DFT results

Crystal, Space group, System, Functional, Remark, Result
gaseous As(NH2)2, -, name: diamidoarsenic, PBE0-D3(BJ)//ωB97X-D3(BJ), not checked against measurements, vertical ionization energy 7.03 eV; adiabatic ionization energy 6.39 eV; adiabatic electron affinity 0.52 eV; anion vertical detachment energy 0.85 eV
amorphous InGaZnO4 (cooled at 270 K/ps), -, "O atom (bonded to 1 In and 2 Ga at 1.80 to 2.05 Å), defect-free, quenched sample 4", r2SCAN, such values missed their lab check; a learned potential made the glass, quadrupole coupling C_Q of ¹⁷O 4.48 MHz; field-gradient asymmetry η 0.74
the gas-phase dissociative electron attachment e⁻ + GaMeI2 → GaI2 + CH3⁻, -, -, PBE0-D3(BJ)//ωB97X-D3(BJ), not checked against measurements, thermochemical threshold energy at 0 K 2.95 eV
gaseous IrMe(CO)4, -, name: tetracarbonyl(methyl)iridium, ωB97X-D3(BJ), -, shortest Ir-C distance (center to ligand) 1.947 Å; longest Ir-C distance (center to ligand) 2.165 Å; smallest C-Ir-C angle 84 degrees; largest C-Ir-C angle 180 degrees
tantalum(III) nitride, P-6m2, "WC-type, equibiaxial tensile strain in the (11-20) plane, relaxed along the plane normal", r2SCAN, -, stiffness of the softest long-wavelength acoustic wave (at 10% biaxial strain) 41.3 GPa
bare Cu(111) surface, -, "O atom (in C8H8O2Ru; bonded to C; one of 2 alike) of reacted tricarbonyl(1,3-cyclohexadiene)ruthenium (split into C8H8O2Ru (on Cu) and CO (on Cu)), at a coverage of 1.14/nm²", PBEsol ΔSCF on r2SCAN+rVV10 geometries, "its lab check passed, but had no case like this; other products may be lower", "core-level O 1s binding energy (from the Fermi level, calibrated to one measured line) 532.06 eV"
otherwise H-passivated 4H-SiC(0001) surface with bilayer-high steps, -, "reaction BH3(g) → BH2* + H* (dissociative adsorption; BH2 goes to the C atom and H to the Si atom) at an atom of a step's edge and the lower terrace's nearest (bare C and bare Si), in-plane supercell area 2.62 nm²", HSE06-D3(BJ)//r2SCAN+rVV10, not checked against measurements, reaction energy (from the separated reactants to the product) -4.12 eV
SiFCH3 adsorbed on Si-terminated tetragonal WSi2(112), -, -, optB88-vdW//rev-vdW-DF2, the same calculation in rev-vdW-DF2 missed its lab check, "formation energy (against CH4(g), SiH4(g), HF(g) and H2(g)) -1.66 eV"